DFT results

With r2SCAN meta-GGA, we obtain for dipalladium silicide [P6̄2m] (Fe₂P-type, (112̄0)[0001] shear, other stress components relaxed) a bond distance r_Pd–Si (bond with the largest elongation, shear strain 17.5%) of 3.350 Å.